- W(110)/CaTiO3(100): r2SCAN+rVV10 film–substrate separation 1.44 Å
- Tl(0001)/Sr-terminated SrSnO3(010): r2SCAN+rVV10 film–substrate separation 2.93 Å
- Pt(111)/diamond-type C(001): r2SCAN+rVV10 film–substrate separation 1.93 Å
- Rh(001) on Hf-ended SrHfO3(010) (orthorhombic perovskite structure): r2SCAN+rVV10 film–substrate separation 1.82 Å
- Ir(111)/corundum-type Ga2O3(11−20): r2SCAN+rVV10 film–substrate separation 2.02 Å
- Cr(110)/K-terminated KMgF3(001): r2SCAN+rVV10 film–substrate separation 2.76 Å
- TiN(001)/OsB2(110): r2SCAN+rVV10 film–substrate separation 1.69 Å
- In(101)/Hf-terminated SrHfO3(101): r2SCAN+rVV10 film–substrate separation 2.41 Å